Calculated properties

1. Ru3Ga (space group I4/mmm), (100) surface, 7.4 Å film: r2SCAN+rVV10 WF 4.91 eV